{"formula": "O_i near the a-HfO2/a-InGaZn4O7 interface", "case": "0.1 Å into amorphous InGaZn4O7 from interface 2, bonded to 2 O at charge +2 and to 1 Ga + 1 Hf + 1 Zn at charge -2", "xc": "DFT-HSE06", "remark": "one site in one model; the glass itself may hold the carrier; this method missed its lab check", "thermodynamic charge-state transition energy (+2/+1) measured from the valence band top of amorphous InGaZn4O7 [eV]": 0.40, "trap level (+2/+1) below E_C of a-InGaZn4O7 [eV]": 2.07, "thermodynamic charge-state transition energy (+2/+1) measured from the valence band top of amorphous HfO2 [eV]": 0.42, "trap level (+2/+1) below E_C of a-HfO2 [eV]": 5.14, "thermodynamic charge-state transition energy (+1/0) measured from the valence band top of amorphous InGaZn4O7 [eV]": 1.72, "trap level (+1/0) below E_C of a-InGaZn4O7 [eV]": 0.75}
{"formula": "O_i near the a-Al2O3/a-InGaZn4O7 interface", "case": "0.7 Å into the amorphous Al2O3 from interface 1, bonded to 1 Al + 3 Zn at charge +1, bonded to 1 Al + 1 Ga + 1 Zn at charge -2", "xc": "HISS", "remark": "one site in one model; a metastable level in HSE06; the defect moves or rebonds away from this site; not converged with the cell's size; its depth differs with its charge; the same calculation in HSE06 missed its lab check", "thermodynamic charge-state transition energy (+1/-1) measured from the valence band top of amorphous InGaZn4O7 [eV]": 1.77}